Relaxed structures from a DFT study of these cases:
- the reaction Ni* + Cl* + C2H6(g) → Ni(C2H5)* + HCl(g) at the added Ni atom (originally bonded to 4 Cl) on NiCl2(10-14) with one added NiCl2 unit
- the reaction Ni(C2H5)* + Cl* → NiCl(C2H5)(g) at the added Ni atom (originally bonded to 4 Cl) on NiCl2(10-14) with one added NiCl2 unit
- the reaction Ni* + 2 Cl* → NiCl2(g) at the added Ni atom (originally bonded to 4 Cl) on NiCl2(10-14) with one added NiCl2 unit
- the reaction Ni* + 2 Cl* + C2H6(g) → NiCl(C2H5)(g) + HCl(g) at the added Ni atom (originally bonded to 4 Cl) on NiCl2(10-14) with one added NiCl2 unit
- the etch reaction NiCl2(s) + C2H6(g) → NiCl(C2H5)(g) + HCl(g) of bulk NiCl2 (R-3m)
- the added Ni atom (originally bonded to 4 Cl) carrying 1 C2H5 (the surface has 1 Cl fewer) on NiCl2(10-14) with one added NiCl2 unit

They can include metastable forms and reference structures, such as a clean host or a free molecule. Learned potentials proposed many of the starting structures, and made any amorphous part.

A slab (C2Cl49H5Ni25, net moment 50 μB), relaxed in r2SCAN+rVV10 with the first 18 atoms held:
81
Lattice="12.4831 0 0 -4.6805 11.5724 0 0 0 30" pbc="T T F"
Cl 9.55 1.821 6
Cl 6.689 3.749 6
Cl 3.828 5.678 6
Cl 0.968 7.607 6
Cl -1.893 9.536 6
Cl 7.73 11.464 6
Cl 4.924 1.132 6.312
Cl 2.064 3.06 6.312
Cl -0.797 4.989 6.312
Cl 8.825 6.918 6.312
Cl 5.965 8.847 6.312
Cl 3.104 10.775 6.312
Ni 7.295 1.563 6.384
Ni 4.435 3.492 6.384
Ni 1.574 5.42 6.384
Ni -1.287 7.349 6.384
Ni 8.336 9.278 6.384
Ni 5.475 11.207 6.384
Ni 4.867 1.042 8.718
Cl 7.222 1.456 8.703
Ni 2.004 2.97 8.719
Cl 4.362 3.383 8.7
Ni -0.854 4.901 8.728
Cl 1.502 5.314 8.702
Ni 8.768 6.828 8.721
Cl -1.36 7.244 8.702
Cl 3.556 8.355 8.748
Ni 5.906 8.758 8.715
Cl 8.261 9.172 8.701
Ni 3.046 10.686 8.715
Cl 5.4 11.102 8.703
Cl 2.52 0.637 8.755
Cl -0.343 2.574 8.768
Cl 9.284 4.501 8.768
Cl 6.419 6.428 8.752
Cl 0.696 10.283 8.754
Ni 2.479 0.577 11.146
Cl 4.828 0.969 11.109
Cl 1.977 2.902 11.106
Cl -0.889 4.847 11.124
Ni 6.369 6.365 11.142
Cl 8.718 6.774 11.11
Ni 3.509 8.288 11.136
Cl 5.86 8.688 11.102
Ni 0.651 10.216 11.144
Cl 2.998 10.614 11.104
Cl 0.125 0.161 11.169
Cl 9.753 2.134 11.237
Ni -0.381 2.511 11.163
Cl 6.868 4.032 11.166
Ni 9.237 4.447 11.168
Cl 4.007 5.952 11.164
Cl 1.148 7.881 11.169
Cl -1.709 9.808 11.181
Ni 0.073 0.063 13.494
Ni 6.796 3.935 13.479
Ni 3.941 5.846 13.484
Ni 1.082 7.768 13.485
Cl 3.452 8.208 13.547
Ni -1.768 9.707 13.501
Cl 2.435 0.49 13.564
Cl -0.375 2.395 13.555
Cl 9.13 4.407 13.566
Cl 6.297 6.298 13.555
Cl 0.608 10.134 13.565
Cl 5.531 11.28 13.611
Cl 7.351 1.659 13.716
Ni 9.736 2.098 13.651
Cl 4.556 3.661 13.878
Cl 1.687 5.582 13.851
Cl -1.172 7.523 13.879
Cl 8.455 9.464 13.912
Ni 8.606 0.189 15.328
H 5.479 9.114 15.841
Cl 9.777 2.003 15.988
H 3.027 9.63 16.141
C 3.799 10.289 16.564
C 5.114 9.56 16.77
H 5.89 10.236 17.136
H 5.023 8.752 17.507
H 3.412 10.708 17.499

A slab (C2Cl49H5Ni25, net moment 50 μB), relaxed in r2SCAN+rVV10 with the first 18 atoms held:
81
Lattice="12.4831 0 0 -4.6805 11.5724 0 0 0 30" pbc="T T F"
Cl 9.55 1.821 6
Cl 6.689 3.749 6
Cl 3.828 5.678 6
Cl 0.968 7.607 6
Cl -1.893 9.536 6
Cl 7.73 11.464 6
Cl 4.924 1.132 6.312
Cl 2.064 3.06 6.312
Cl -0.797 4.989 6.312
Cl 8.825 6.918 6.312
Cl 5.965 8.847 6.312
Cl 3.104 10.775 6.312
Ni 7.295 1.563 6.384
Ni 4.435 3.492 6.384
Ni 1.574 5.42 6.384
Ni -1.287 7.349 6.384
Ni 8.336 9.278 6.384
Ni 5.475 11.207 6.384
Ni 4.864 1.043 8.717
Cl 7.226 1.453 8.702
Ni 2.001 2.972 8.72
Cl 4.366 3.381 8.7
Ni -0.857 4.904 8.73
Cl 1.504 5.311 8.702
Ni 8.765 6.831 8.721
Cl -1.357 7.242 8.702
Cl 3.547 8.358 8.747
Ni 5.903 8.759 8.714
Cl 8.264 9.172 8.7
Ni 3.042 10.687 8.714
Cl 5.402 11.097 8.703
Cl 2.512 0.644 8.755
Cl -0.353 2.579 8.766
Cl 9.278 4.508 8.77
Cl 6.411 6.434 8.751
Cl 0.687 10.288 8.753
Ni 2.475 0.577 11.144
Cl 4.819 0.975 11.109
Cl 1.966 2.906 11.108
Cl -0.895 4.85 11.127
Ni 6.366 6.367 11.143
Cl 8.711 6.78 11.11
Ni 3.504 8.287 11.134
Cl 5.85 8.691 11.101
Ni 0.648 10.219 11.143
Cl 2.99 10.616 11.101
Cl 0.126 0.158 11.168
Cl 9.752 2.133 11.234
Ni -0.386 2.512 11.162
Cl 6.868 4.033 11.165
Ni 9.233 4.449 11.168
Cl 4.01 5.948 11.166
Cl 1.148 7.878 11.168
Cl -1.705 9.804 11.18
Ni 0.068 0.058 13.489
Ni 6.795 3.936 13.478
Ni 3.942 5.848 13.485
Ni 1.08 7.774 13.487
Cl 3.45 8.21 13.542
Ni -1.773 9.707 13.5
Cl 2.433 0.489 13.56
Cl -0.383 2.389 13.555
Cl 9.128 4.404 13.566
Cl 6.298 6.298 13.558
Cl 0.606 10.136 13.564
Cl 5.525 11.274 13.6
Cl 7.347 1.659 13.708
Ni 9.731 2.091 13.651
Cl 4.555 3.663 13.878
Cl 1.689 5.592 13.871
Cl -1.172 7.524 13.882
Cl 8.451 9.461 13.912
Ni 8.585 0.172 15.309
H 5.437 9.084 15.785
Cl 9.763 1.981 15.987
H 2.992 9.614 16.131
C 3.777 10.266 16.538
C 5.086 9.522 16.722
H 5.874 10.185 17.088
H 4.991 8.705 17.448
H 3.409 10.691 17.479

A slab (C2Cl49H5Ni25, net moment 50 μB), relaxed in r2SCAN+rVV10 with the first 18 atoms held:
81
Lattice="12.4831 0 0 -4.6805 11.5724 0 0 0 30" pbc="T T F"
Cl 9.55 1.821 6
Cl 6.689 3.749 6
Cl 3.828 5.678 6
Cl 0.968 7.607 6
Cl -1.893 9.536 6
Cl 7.73 11.464 6
Cl 4.924 1.132 6.312
Cl 2.064 3.06 6.312
Cl -0.797 4.989 6.312
Cl 8.825 6.918 6.312
Cl 5.965 8.847 6.312
Cl 3.104 10.775 6.312
Ni 7.295 1.563 6.384
Ni 4.435 3.492 6.384
Ni 1.574 5.42 6.384
Ni -1.287 7.349 6.384
Ni 8.336 9.278 6.384
Ni 5.475 11.207 6.384
Ni 4.863 1.043 8.715
Cl 7.226 1.452 8.703
Ni 2.002 2.973 8.721
Cl 4.365 3.382 8.7
Ni -0.856 4.903 8.729
Cl 1.505 5.313 8.702
Ni 8.764 6.83 8.719
Cl -1.359 7.242 8.702
Ni 5.902 8.761 8.716
Cl 8.262 9.171 8.7
Cl 0.689 10.286 8.748
Ni 3.043 10.687 8.714
Cl 5.403 11.1 8.702
Cl 2.51 0.645 8.752
Cl -0.349 2.58 8.769
Cl 9.277 4.504 8.767
Cl 6.409 6.433 8.754
Cl 3.55 8.358 8.752
Ni 2.471 0.577 11.143
Cl 4.816 0.973 11.102
Cl 1.971 2.907 11.111
Cl -0.896 4.849 11.126
Ni 6.366 6.372 11.143
Cl 8.711 6.777 11.106
Ni 3.505 8.293 11.142
Cl 5.852 8.695 11.107
Ni 0.644 10.216 11.134
Cl 2.993 10.615 11.101
Cl 0.121 0.165 11.167
Cl 9.762 2.125 11.236
Ni -0.383 2.515 11.168
Cl 6.861 4.036 11.168
Ni 9.231 4.444 11.162
Cl 4.008 5.954 11.181
Cl 1.152 7.875 11.168
Cl -1.711 9.805 11.165
Ni 0.058 0.058 13.479
Ni 6.79 3.95 13.489
Ni 3.94 5.859 13.501
Ni 1.076 7.774 13.486
Ni -1.779 9.703 13.485
Cl 0.595 10.134 13.541
Cl 2.434 0.484 13.557
Cl 7.338 1.643 13.602
Cl -0.383 2.396 13.568
Cl 9.12 4.407 13.552
Cl 6.301 6.302 13.56
Cl 3.445 8.222 13.563
Ni 9.733 2.093 13.651
Cl 5.545 11.286 13.715
Cl 4.562 3.673 13.913
Cl 1.691 5.593 13.882
Cl -1.175 7.52 13.873
Cl 8.448 9.452 13.877
Ni 8.391 0.322 15.308
H 5.34 0.664 15.765
Cl 9.617 2.097 15.987
H 2.121 10.206 16.132
C 2.402 11.19 16.534
C 5.877 0.522 16.706
H 6.168 1.511 17.068
H 5.163 0.113 17.43
H 2.93 11.027 17.48

A slab (C2Cl49H5Ni25, net moment 48 μB), relaxed in r2SCAN+rVV10 with the first 18 atoms held:
81
Lattice="12.4831 0 0 -4.6805 11.5724 0 0 0 30" pbc="T T F"
Cl 9.55 1.821 6
Cl 6.689 3.749 6
Cl 3.828 5.678 6
Cl 0.968 7.607 6
Cl -1.893 9.536 6
Cl 7.73 11.464 6
Cl 4.924 1.132 6.312
Cl 2.064 3.06 6.312
Cl -0.797 4.989 6.312
Cl 8.825 6.918 6.312
Cl 5.965 8.847 6.312
Cl 3.104 10.775 6.312
Ni 7.295 1.563 6.384
Ni 4.435 3.492 6.384
Ni 1.574 5.42 6.384
Ni -1.287 7.349 6.384
Ni 8.336 9.278 6.384
Ni 5.475 11.207 6.384
Ni 4.857 1.046 8.719
Cl 7.218 1.468 8.694
Ni 1.998 2.974 8.73
Cl 4.349 3.394 8.702
Ni -0.849 4.902 8.732
Cl 1.502 5.317 8.71
Ni 8.78 6.833 8.721
Cl -1.345 7.242 8.708
Ni 5.915 8.761 8.699
Cl 8.283 9.173 8.695
Ni 3.044 10.699 8.71
Cl 5.411 11.106 8.692
Cl 2.502 0.641 8.785
Cl -0.351 2.567 8.777
Cl 9.287 4.5 8.771
Cl 6.429 6.427 8.76
Cl 3.551 8.365 8.752
Cl 0.695 10.287 8.79
Cl 4.814 1.036 11.089
Cl 1.93 2.911 11.134
Cl -0.893 4.817 11.14
Cl 8.756 6.77 11.113
Ni 3.544 8.358 11.123
Cl 5.928 8.721 11.057
Cl 3.041 10.689 11.08
Cl 0.094 0.146 11.226
Ni 2.472 0.593 11.179
Cl 9.718 2.082 11.194
Ni -0.409 2.486 11.169
Cl 6.883 4.047 11.197
Ni 9.242 4.439 11.161
Ni 6.404 6.392 11.152
Ni 0.683 10.274 11.195
Cl 4.044 6.01 11.253
Cl -1.683 9.838 11.288
Cl 1.217 7.973 11.424
Ni 0.069 0.029 13.54
Ni 9.598 1.983 13.512
Ni 6.825 3.97 13.517
Cl 3.783 8.418 13.462
Cl 0.674 10.461 13.541
Cl 2.41 0.596 13.59
Cl -0.536 2.309 13.628
Cl 9.2 4.355 13.576
Ni 4.076 5.966 13.582
Cl 6.423 6.335 13.577
Ni -1.655 9.858 13.626
Cl 7.374 1.77 13.922
Cl 4.587 3.749 13.94
Cl 5.413 11.26 13.895
Ni 1.38 8.187 13.98
Cl 8.531 9.498 14.016
Cl 1.916 5.913 14.224
Cl -0.914 7.837 14.33
Ni 3.916 10.121 15.098
Cl 2.265 9.039 16.041
H 9.124 0.644 16.256
C 4.14 11.233 16.622
H 6.143 10.439 16.914
H 3.176 11.31 17.124
C 5.201 10.556 17.455
H 4.879 9.573 17.802
H 5.417 11.16 18.346

A slab (C2Cl49H5Ni25, net moment 48 μB), relaxed in r2SCAN+rVV10 with the first 18 atoms held:
81
Lattice="12.4831 0 0 -4.6805 11.5724 0 0 0 30" pbc="T T F"
Cl 9.55 1.821 6
Cl 6.689 3.749 6
Cl 3.828 5.678 6
Cl 0.968 7.607 6
Cl -1.893 9.536 6
Cl 7.73 11.464 6
Cl 4.924 1.132 6.312
Cl 2.064 3.06 6.312
Cl -0.797 4.989 6.312
Cl 8.825 6.918 6.312
Cl 5.965 8.847 6.312
Cl 3.104 10.775 6.312
Ni 7.295 1.563 6.384
Ni 4.435 3.492 6.384
Ni 1.574 5.42 6.384
Ni -1.287 7.349 6.384
Ni 8.336 9.278 6.384
Ni 5.475 11.207 6.384
Ni 4.86 1.041 8.72
Cl 7.22 1.456 8.7
Ni 2.001 2.966 8.727
Cl 4.359 3.383 8.702
Ni -0.856 4.895 8.718
Cl 1.5 5.309 8.702
Ni 8.769 6.833 8.718
Cl -1.359 7.241 8.7
Ni 5.909 8.765 8.717
Cl 8.264 9.175 8.703
Ni 3.048 10.69 8.715
Cl 5.405 11.104 8.702
Cl 2.512 0.64 8.771
Cl -0.343 2.563 8.758
Cl 9.275 4.504 8.751
Cl 6.418 6.436 8.752
Cl 3.56 8.359 8.75
Cl 0.701 10.285 8.752
Cl 4.828 0.974 11.109
Cl 1.958 2.904 11.119
Cl 6.87 4.035 11.149
Ni 9.232 4.438 11.141
Cl -0.908 4.836 11.103
Ni 6.374 6.371 11.137
Cl 8.722 6.764 11.112
Ni 3.514 8.291 11.135
Cl 5.86 8.696 11.11
Ni 0.656 10.22 11.14
Cl 3.005 10.618 11.107
Ni 2.469 0.574 11.173
Cl 9.716 2.108 11.155
Ni -0.397 2.491 11.152
Cl 4.015 5.952 11.162
Cl 1.161 7.875 11.159
Cl -1.688 9.805 11.162
Cl 0.124 0.162 11.263
Ni 9.668 2.007 13.502
Cl -0.489 2.461 13.518
Ni 6.788 3.927 13.455
Ni 3.942 5.843 13.476
Ni 1.086 7.763 13.475
Ni -1.766 9.688 13.473
Cl 2.482 0.483 13.575
Cl 9.151 4.348 13.58
Cl 6.309 6.281 13.553
Cl 3.458 8.201 13.556
Cl 0.614 10.117 13.558
Ni 0.117 0.09 13.694
Cl 7.37 1.72 13.771
Cl 8.48 9.398 13.806
Cl 5.492 11.309 13.791
Cl 4.546 3.66 13.875
Cl 1.694 5.58 13.87
Cl -1.157 7.497 13.866
Ni 10.3 0.679 15.835
H 8.697 0.831 15.898
Cl -0.071 0.368 16.03
H 8.155 2.258 16.708
C 8.709 1.36 16.976
H 10.493 2.565 17.44
H 8.099 0.653 17.536
C 10.072 1.564 17.471
H 10.414 0.962 18.308

A slab (C2Cl49H5Ni25, net moment 48 μB), relaxed in r2SCAN+rVV10 with the first 18 atoms held:
81
Lattice="12.4831 0 0 -4.6805 11.5724 0 0 0 30" pbc="T T F"
Cl 9.55 1.821 6
Cl 6.689 3.749 6
Cl 3.828 5.678 6
Cl 0.968 7.607 6
Cl -1.893 9.536 6
Cl 7.73 11.464 6
Cl 4.924 1.132 6.312
Cl 2.064 3.06 6.312
Cl -0.797 4.989 6.312
Cl 8.825 6.918 6.312
Cl 5.965 8.847 6.312
Cl 3.104 10.775 6.312
Ni 7.295 1.563 6.384
Ni 4.435 3.492 6.384
Ni 1.574 5.42 6.384
Ni -1.287 7.349 6.384
Ni 8.336 9.278 6.384
Ni 5.475 11.207 6.384
Ni 4.865 1.054 8.697
Cl 7.226 1.464 8.691
Ni 2.001 2.987 8.72
Cl 4.356 3.405 8.695
Ni -0.861 4.906 8.733
Cl 1.494 5.326 8.708
Ni 8.767 6.821 8.731
Cl -1.358 7.24 8.71
Ni 5.91 8.75 8.721
Cl 8.275 9.16 8.702
Cl 0.705 10.283 8.749
Ni 3.057 10.689 8.71
Cl 5.417 11.097 8.695
Cl 2.51 0.655 8.756
Cl -0.351 2.581 8.768
Cl 9.272 4.492 8.778
Cl 6.417 6.415 8.785
Cl 3.556 8.357 8.793
Ni 2.486 0.618 11.145
Cl 4.825 1.048 11.054
Cl 1.951 2.94 11.111
Cl -0.924 4.831 11.141
Cl 8.736 6.735 11.136
Cl 5.918 8.702 11.094
Ni 0.699 10.273 11.118
Cl 3.05 10.683 11.08
Cl 0.133 0.183 11.178
Cl 9.722 2.074 11.189
Ni -0.395 2.514 11.158
Cl 6.858 3.997 11.23
Ni 9.216 4.407 11.171
Ni 6.381 6.367 11.182
Ni 3.547 8.342 11.2
Cl -1.667 9.859 11.243
Cl 4.025 5.985 11.289
Cl 1.214 7.972 11.418
Ni 0.083 0.094 13.495
Ni 9.677 1.917 13.506
Ni 6.759 3.926 13.546
Cl 0.671 10.511 13.453
Cl 2.424 0.609 13.57
Cl -0.457 2.435 13.574
Cl 9.1 4.217 13.631
Ni 4.032 6.014 13.627
Cl 6.403 6.311 13.595
Cl 3.712 8.402 13.553
Ni -1.718 9.865 13.57
Cl 5.634 11.336 13.843
Cl 7.368 1.517 13.949
Cl 8.516 9.511 13.924
Cl 4.559 3.751 14.012
Ni 1.339 8.198 13.977
Cl -0.968 7.839 14.206
Cl 1.877 5.937 14.321
Ni 2.127 11.298 15.165
Cl 1.749 9.332 16.052
H 4.937 11.345 16.532
H 7.7 1.451 16.614
C 7.553 0.384 16.792
C 4.13 11.273 17.262
H 6.708 0.237 17.472
H 3.966 10.221 17.486
H 9.164 0.186 18.181

A slab (C2Cl49H5Ni25, net moment 48 μB), relaxed in r2SCAN+rVV10 with the first 18 atoms held:
81
Lattice="12.4831 0 0 -4.6805 11.5724 0 0 0 30" pbc="T T F"
Cl 9.55 1.821 6
Cl 6.689 3.749 6
Cl 3.828 5.678 6
Cl 0.968 7.607 6
Cl -1.893 9.536 6
Cl 7.73 11.464 6
Cl 4.924 1.132 6.312
Cl 2.064 3.06 6.312
Cl -0.797 4.989 6.312
Cl 8.825 6.918 6.312
Cl 5.965 8.847 6.312
Cl 3.104 10.775 6.312
Ni 7.295 1.563 6.384
Ni 4.435 3.492 6.384
Ni 1.574 5.42 6.384
Ni -1.287 7.349 6.384
Ni 8.336 9.278 6.384
Ni 5.475 11.207 6.384
Ni 4.859 1.044 8.72
Cl 7.221 1.456 8.699
Ni 2 2.968 8.729
Cl 4.358 3.385 8.703
Cl 9.275 4.508 8.746
Ni -0.857 4.895 8.718
Cl 1.501 5.31 8.702
Ni 8.772 6.834 8.719
Cl -1.355 7.244 8.701
Cl 3.557 8.363 8.747
Ni 5.91 8.766 8.713
Cl 8.267 9.172 8.704
Cl 0.696 10.287 8.748
Ni 3.047 10.692 8.713
Cl 5.408 11.105 8.703
Cl 2.51 0.642 8.772
Cl -0.344 2.563 8.757
Cl 6.418 6.435 8.752
Cl 4.828 0.977 11.109
Cl 1.955 2.904 11.125
Ni 9.232 4.439 11.14
Cl -0.908 4.838 11.101
Ni 6.374 6.371 11.135
Cl 8.722 6.763 11.113
Ni 3.511 8.29 11.132
Cl 5.858 8.697 11.106
Ni 0.654 10.222 11.139
Cl 3 10.617 11.105
Ni 2.468 0.577 11.174
Cl 9.717 2.109 11.152
Ni -0.399 2.493 11.151
Cl 6.87 4.032 11.15
Cl 4.015 5.953 11.157
Cl 1.158 7.877 11.158
Cl -1.688 9.809 11.163
Cl 0.125 0.164 11.256
Ni 9.656 1.996 13.495
Cl -0.5 2.452 13.522
Ni 6.79 3.929 13.457
Ni 3.94 5.844 13.472
Cl 6.308 6.282 13.55
Ni 1.082 7.762 13.469
Ni -1.77 9.695 13.475
Cl 2.474 0.487 13.582
Cl 9.148 4.346 13.576
Cl 3.457 8.202 13.554
Cl 0.611 10.121 13.56
Ni 0.107 0.09 13.686
Cl 5.487 11.289 13.719
Cl 7.369 1.719 13.787
Cl 8.474 9.4 13.8
Cl 4.545 3.662 13.869
Cl 1.693 5.578 13.865
Cl -1.162 7.503 13.863
Ni 10.226 0.495 15.823
H 8.608 0.502 15.856
Cl -0.131 0.357 16.019
H 7.901 1.753 16.803
C 8.551 0.898 16.983
H 8.022 0.072 17.453
C 9.881 1.196 17.525
H 10.19 2.235 17.596
H 10.27 0.561 18.315
